{"formula": "monoclinic zirconia", "case": "Y-Ta pair (Y_Zr–Ta_Zr), charge +1, spin 1/2, about C1 symmetry, nucleus: Y with 7 O at 2.18 to 2.36 Å, part of the defect, 2.36 Å from the atom with the most spin", "xc": "HSE06", "remark": "the isotropic part lacks core polarization", "A_iso(⁸⁹Y) [MHz]": 3.38, "⁸⁹Y dipolar hyperfine coupling constant T (A∥ = A_iso + 2T) [MHz]": 0.12}
{"formula": "rock-salt titanium nitride", "sg": "Fm-3m", "case": "vacancy-Ni pair (V_Ti–Ni_Ti), in the most stable geometry along its diffusion pathway", "xc": "r2SCAN", "remark": "not checked against measurements", "lowest principal value of the force dipole tensor (positive when it dilates the crystal) [eV]": -8.2, "median of the three elastic dipole tensor eigenvalues (positive when the crystal tends to expand) [eV]": -3.6, "maximum eigenvalue of the elastic dipole tensor Pij (positive = expansive) [eV]": -1.4}
{"formula": "free-standing ZrO2 slab (parent phase: polar orthorhombic Pca21, orientation: (100), cation layers: 6)", "case": "polarization axis c, 1×2 in-plane supercell, no surface passivation, 1 Zr replaced by Zn plus 1 O vacancy per 51 Å², substitution in the cation layer nearest the surface", "xc": "PBEsol on r2SCAN+rVV10 geometries", "remark": "not checked against measurements", "dissolution energy of wurtzite ZnO in the host, releasing monoclinic ZrO2 [eV per Zn]": -0.065, "change in vacuum-level discontinuity on dopant incorporation (surface near the dopants minus remote surface) [eV]": 0.05}
{"formula": "TS3 structure on the aqueous-phase pathway for Si–Ge scission of Si(GeH3)(OH)2-GeH3 (a molecular model of SiGe) by the OH⁻ anion", "case": "6 further explicit waters, etchant at 1 mol/L, associative path; at this point: H transfer", "xc": "ωB97M-V/SMD//B3LYP-D4", "charge of the central Si in Knizia's intrinsic atomic orbital scheme [e]": 1.54, "IAO partial charge of the leaving germanium atom [e]": -0.12}
{"formula": "Si(100)-(2×1), with one Cl on each dimer atom", "case": "one impact of a neutral 50 eV Ar atom, incident at 30° from the normal, on a line that passes 1.19 Å from Cl 1.9 Å above the top and 1.03 Å from Si 1.2 Å below the top, slab at 0 K, depths below the host's highest atom, negative above it", "xc": "r2SCAN molecular dynamics", "remark": "one trajectory, not a mean", "projectile's kinetic energy 23.1 fs into the simulation [eV]": 32.43, "projectile's kinetic energy 28.3 fs into the simulation [eV]": 33.14, "projectile's kinetic energy 60.5 fs into the simulation [eV]": 4.53, "projectile's kinetic energy 132.5 fs into the simulation [eV]": 0.89, "projectile's kinetic energy 211.2 fs into the simulation [eV]": 1.39, "projectile's kinetic energy 298 fs into the simulation [eV]": 2.16}
{"formula": "TaH2F3···H2 precursor complex on the gas-phase protolysis pathway to TaH3F2 + HF", "case": "2S+1 = 1", "xc": "PBE0-D3(BJ)//ωB97X-D3(BJ)", "remark": "not checked against measurements", "relative enthalpy at 298 K (vs. separated reactants) [kJ/mol]": -29.8}
{"formula": "CuAlP2S6 monolayer, CuInP2S6 structure type", "case": "in a form with the mobile ion in the middle plane, moved towards the phosphorus, on the polar form's lattice", "xc": "PBEsol", "remark": "not checked against measurements", "energy measured from the polar state [meV per 10-atom cell]": 135.27}
{"formula": "gaseous RuCl2Br2", "case": "name: dibromodichlororuthenium", "xc": "G0W0@ωB97X-D3(BJ)//ωB97X-D3(BJ)", "remark": "not checked against measurements", "BE of occupied level 1 (levels counted from the highest, degeneracies grouped) [eV]": 9.6, "BE of occupied level 2 (levels counted from the highest, degeneracies grouped) [eV]": 11.0, "BE of occupied level 3 (levels counted from the highest, degeneracies grouped) [eV]": 11.3, "BE of occupied level 4 (levels counted from the highest, degeneracies grouped) [eV]": 11.4, "BE of occupied level 5 (levels counted from the highest, degeneracies grouped) [eV]": 12.3, "BE of occupied level 6 (levels counted from the highest, degeneracies grouped) [eV]": 12.5}
{"formula": "O vacancy decorated with 2 H atoms in the interfacial region of Al2SiO5 on GaN(0001)", "case": "Ga-face (0001) GaN/a-Al2SiO5 interface 1, 0.8 Å into the Al2SiO5", "xc": "HISS", "remark": "one site in one model; a lower structure may be missing; not checked against measurements", "total binding energy with respect to 2 isolated H atoms (positive = stable), with the charge state held at +2 [eV]": 6.06, "energy released on binding 2 free H atoms, EF at mid-gap of GaN [eV]": 6.06}
{"formula": "amorphous InGaZnO_x (In/Ga/Zn molar ratio 2/1/2)", "case": "O atom (bonded to 2 In and 1 Zn; 2.71 Å from the defect) at an O vacancy (charge 0; the missing O was bonded to 3 In and 1 Zn; nearest metals In at 1.7 Å, Zn at 1.8 Å, In at 2.1 Å, In at 2.6 Å and Zn at 3.5 Å)", "xc": "r2SCAN", "remark": "not checked against measurements; a learned potential made the glass; with the core hole its sign may differ", "ΔEB(O 1s, initial state) with respect to the pristine-film O average [eV]": 0.14, "initial-state O 1s core-level shift (CLS) from the same atom's binding energy in the pristine structure [eV]": 0.30}
{"formula": "Nb in place of one Si atom 5.3 Å below the Si-terminated ZrSi2(021) surface", "case": "axes c < a < b, Nb relaxes off the site", "xc": "rev-vdW-DF2", "remark": "this method missed its lab check on pure metals", "energy to replace one silicon atom with niobium using the elemental solids as reservoirs [eV]": 2.57}
{"formula": "exchange reaction BBr3(g) + GeH4(g) → BHBr2(g) + GeH3Br(g)", "xc": "transition-state theory with Eckart tunneling on ωB97M-V//ωB97X-D3(BJ)", "remark": "not checked against measurements", "log10 of the high-pressure-limit rate constant (cm³ molecule⁻¹ s⁻¹) at 100 °C": -25.9, "log10 of the high-pressure-limit rate constant (cm³ molecule⁻¹ s⁻¹) at 200 °C": -23.2, "log10 of the high-pressure-limit rate constant (cm³ molecule⁻¹ s⁻¹) at 300 °C": -21.4, "log10 of the high-pressure-limit rate constant (cm³ molecule⁻¹ s⁻¹) at 400 °C": -20.1}
{"formula": "non-crystalline InGaZnO4", "case": "In atom (neighbours O at 2.07, 2.12, 2.12 and 2.27 Å; H at 1.80 Å; nearest metal Zn at 2.99 Å; 1.8 Å from the defect) at an O vacancy holding one H (charge 0; as H on metal; the missing O was bonded to 3 In; nearest metals In at 2.0 Å, In at 2.2 Å, In at 2.3 Å, Zn at 3.1 Å and In at 3.1 Å)", "xc": "LAK on r2SCAN geometries", "remark": "a learned potential made the glass; the structure isn't a minimum in HSE06; it may ionize in a larger cell; this form is never the stable one in HSE06", "integrated s spin density within the atom's PAW sphere [electrons]": -0.005, "p-projected spin density integrated over the atomic PAW sphere [electrons]": -0.003, "local d spin magnetization in the PAW sphere [electrons]": 0.007}
{"formula": "Si-H bond of SiH2(SiH3)-H, a model cluster for silicon, oxidized by aqueous H2O2 in the presence of NH3", "case": "3 extra explicit water molecules, etchant 1 M with components pre-complexed, non-lowest alternative, concerted one-step oxidation", "xc": "r2SCAN-D4/SMD//B3LYP-D4", "remark": "this method missed its lab check", "ΔG‡(25 °C, largest rise from reactants or any earlier minimum) [kJ/mol]": 64.9}
{"formula": "amorphous InGaO_x (In/Ga = 3/1)", "case": "metal atom (of those within 4 Å) whose 1s level changes most at interstitial H (charge +1)", "xc": "r2SCAN ΔSCF", "remark": "not checked against measurements; a learned potential made the glass; without the cell's charged background, about 0.2 eV higher per unit of positive charge; some sites aren't minima in HSE06; some sites include a lasting rearrangement of the glass", "Ga 2p BE shift vs. the defect-free film's Ga mean (average of 8 Ga sites) [eV]": 0.22, "lowest Ga 2p binding energy shift among 8 Ga sites with respect to the Ga average in the defect-free film [eV]": -0.01, "XPS binding-energy shift of Ga 2p from the gallium average in the defect-free film (highest value among 8 sites where the probed atom is Ga) [eV]": 0.72, "mean Ga 2p core-level binding-energy shift over the 4 sites bonded to 4 O (relative to the Ga mean in the defect-free film) [eV]": 0.30, "mean Ga 2p core-level binding-energy shift over the 3 sites bonded to 5 O (relative to the Ga mean in the defect-free film) [eV]": 0.17}
{"formula": "oxygen vacancy (V_O) in the vicinity of the β-Ga2O3(010)/amorphous SiO2 interface", "case": "site 3.7 Å inside β-Ga2O3, measured from interface 1, coordinated by 3 Ga", "xc": "HISS", "remark": "one site in one model; the same calculation in HSE06 missed its lab check", "E(+2/0) − EV(β-Ga2O3) [eV]": 3.86}
{"formula": "ditungsten nitride", "sg": "I4_1/amd", "case": "free-standing [100] nanowire (d = 0.57 nm), wire stoichiometry W6N3, 9 atoms in the 1D unit cell", "xc": "r2SCAN", "remark": "partly reconstructed from the ideal cut; magnetic here, unlike the bulk, perhaps spuriously", "highest atom-resolved magnetic moment [Bohr magnetons]": 0.23, "minimum atomic magnetic moment m_min (negative when opposite to the largest moment) [Bohr magnetons]": -0.12, "summed site magnetic moments Σm_i per 9-atom cell [Bohr magnetons]": 0.51}
{"formula": "a free-standing (101) film of 4 cation layers cut from polar orthorhombic (Pca21) Hf0.5Zr0.5O2", "case": "polar axis c, Hf and Zr in alternate planes, with 1 × (OH⁻ added on the positive face and H⁺ added on the negative face) per 37 Å² cell", "xc": "one-shot HSE06 on r2SCAN+rVV10 orbitals and geometries", "remark": "not checked against measurements; sensitive to the arrangement of H; the k-mesh can miss a band edge", "bulk-based EA of the positively polarized surface [eV]": 1.42, "χ (bulk CBM, P⁻ surface) [eV]": 1.58}
{"formula": "monoclinic gallium oxide", "case": "Ti-Al pair (Ti_Ga–Al_Ga), charge 0, spin 1/2, on the Ga site with 6 O at a mean 2.00 Å and the Ga site with 6 O at a mean 2.00 Å, about C1 symmetry, nucleus: Ga with 6 O at 1.93 to 2.08 Å, 3.08 Å from the atom with the most spin", "xc": "DD-PBE0 on HSE06 geometries", "remark": "rough, as it's sensitive to the k-mesh; the isotropic part lacks core polarization", "isotropic hf interaction constant a of ⁶⁹Ga [MHz]": 120, "anisotropic part (A∥ − a_iso)/2 of the ⁶⁹Ga hyperfine interaction [MHz]": 1.38}
{"formula": "a rearranged form of bare β-Si3N4(0001), after replacing 1.3 N per nm² by 3 Br each", "case": "1.50 nm² cell", "xc": "r2SCAN+rVV10", "remark": "a rebuilt layer, which a real surface needn't reach", "modification-induced vacuum level shift, measured against the potential deep inside the slab [eV]": 0.23}
{"formula": "gas-phase protolysis ScCp3 + CH3OH → Sc(CH3O)Cp2 + CpH", "xc": "transition-state theory with Eckart tunneling on PBE0-D3(BJ)//ωB97X-D3(BJ)", "remark": "the same calculation in ωB97M-V missed its lab check on rates; overstated, as the saddle lies below the reactants", "log10 of the high-pressure-limit rate constant (cm³ molecule⁻¹ s⁻¹) at 100 °C": -10.3, "log10 of the high-pressure-limit rate constant (cm³ molecule⁻¹ s⁻¹) at 200 °C": -11.1, "log10 of the high-pressure-limit rate constant (cm³ molecule⁻¹ s⁻¹) at 300 °C": -11.6, "log10 of the high-pressure-limit rate constant (cm³ molecule⁻¹ s⁻¹) at 400 °C": -11.9}
{"formula": "gaseous Se(NEt2)(OH)", "case": "name: (diethylamido)(hydroxo)selenium", "xc": "ωB97M-V//ωB97X-D3(BJ)", "remark": "not checked against measurements; the ion is at best metastable", "adiabatic ionization energy (AIE) [eV]": 7.57}
{"formula": "the reaction CoCp2* + H* → Co(Cp)* + CpH* on Co(0001)", "xc": "r2SCAN+rVV10//rev-vdW-DF2", "remark": "this method puts whole depositions too far uphill", "reaction energy relative to isolated adsorbed species, without coadsorbate interactions [eV]": -1.10}
{"formula": "Al2O3(1-102) (α phase, clean surface)", "case": "ordered monolayer of the sulfonic acid C18H38O3S (R-SO3H → RSO3* + H*, R = octadecyl, H* on a surface anion), surface density 4.11 molecules per nm², 1 in each cell", "xc": "rev-vdW-DF2", "remark": "not checked against measurements", "per-molecule reaction energy ΔEr (from the uncoated surface and gaseous reactant, ΔEr < 0 favorable) [eV]": -4.77, "areal reaction energy ΔE/A (uncoated surface and gas as reference, ΔE < 0 favorable) [eV/nm²]": -19.6}